Calculated properties

MS2 run on alpha-B in R-3m, neutral B vacancy (7-fold site), 48-atom cell, from the pure elements (remark: doubtful: it includes the strain energy of another functional's geometry) finished: E_form = 3.37 eV
WC run on Sr₂TiMnO₆ in P4/mmm, #123 (remark: not the ground state) finished: magnetic moment = 0.30 μB/atom
PBE run on MgCdZnO₃(112̄0) in P3m1, #156, 7.8 Å slab finished: surface formation energy = 1.17 J/m^2
LAK run on AlInTeSe, two-dimensional structure (remark: doubtful) finished: IP = 5.44 eV
PBE+D3(BJ) run on InS in R3m, #160, two-dimensional structure, 2L finished: IP = 6.11 eV
PBEsol run on Nb₃HfO₈ in Immm, #71 finished: formation energy = -2.81 eV per atom
PBEsol run on MnZn in Pm-3m, (110) surface, 6.2 Å film finished: average nearest-neighbor distance = 2.545 Å, film thickness measured between the outermost atomic centers = 4.343 Å, closest atom–atom distance = 2.542 Å
PBEsol+D3(BJ) run on AuAlGa in F-43m, (110) surface, 6.4 Å film finished: electron work function = 4.59 eV
vdW-DF-cx run on TiCo₂Al(110) in P4/mmm, #123, 4.1 Å slab (remark: doubtful: it includes the strain energy of another functional's geometry) finished: surface formation energy = 2.36 J/m^2
vdW-DF-cx run on D0a TaNi₃(100), 8.4 Å slab (remark: doubtful: it includes the strain energy of another functional's geometry) finished: surface formation energy = 2.99 J/m^2
PBEsol run on chalcopyrite AgGaS₂ finished: formation energy = -0.52 eV per atom; vs experimental value: formation enthalpy -302.8 kJ/mol (298 K, EMF)
PBEsol run on GaAl₅Sb₆ in Pm, #6 finished: calculated largest energy gap near the Fermi level = 0.806 eV, calculated energy of the lowest unoccupied state relative to the highest occupied state = 0.806 eV
SevenNet-0 (machine-learned potential) run on Ta2NbC3 in I4/mmm, (001) surface, 20.0 Å film finished: surface formation energy = 1.72 J/m^2
MACE-MPA-0+D3(BJ) (machine-learned potential) run on InSb₂Se₄Br in C2/m, #12, two-dimensional structure, 1 ML finished: formation energy = -0.38 eV per atom
r²SCAN run on SiGe in P63mc finished: atomic volume = 21.3 Å³ per atom
r2SCAN+rVV10 run on Nb6AlGa in Pm-3 finished: N(E) within ~0.4 eV of EF = 1.166 states/eV per atom